DFT results

* amorphous InGaZnO4 (cooled at 270 K/ps), O atom (bonded to 1 In and 2 Ga; 2.93 Å from the defect) at interstitial H (charge -1; as H on metal; nearest metals In at 1.7 Å, Zn at 3.0 Å, Ga at 3.2 Å, Zn at 3.4 Å and Zn at 3.5 Å): r²SCAN (remark: such values missed their lab check; a learned potential made the glass; usually not the lowest form at this charge) C_Q(¹⁷O) 3.85 MHz, quadrupolar asymmetry 0.33
* amorphous In-Ga-Zn-O (In:Ga:Zn = 10:1:1), O atom (bonded to 4 In; 3.00 Å from the defect) at an O vacancy holding one H (charge +1; as H on metal; the missing O was bonded to 4 In; nearest metals In at 2.1 Å, In at 2.2 Å, In at 2.3 Å, In at 2.6 Å and In at 3.5 Å): HSE06 on r2SCAN geometries (remark: such values missed their lab check; a learned potential made the glass) C_Q(¹⁷O) 1.60 MHz
* amorphous In-Zn oxide (In:Zn = 1:1), O atom (bonded to 2 In and 1 Zn; 3.02 Å from the defect) at an O vacancy (charge +2; the missing O was bonded to 4 In; nearest metals In at 2.3 Å, In at 2.3 Å, In at 2.3 Å, In at 2.5 Å and In at 3.3 Å): LAK on r2SCAN geometries (remark: such values missed their lab check; a learned potential made the glass; the structure isn't a minimum in HSE06; includes a lasting rearrangement of the glass) C_Q(¹⁷O) 4.65 MHz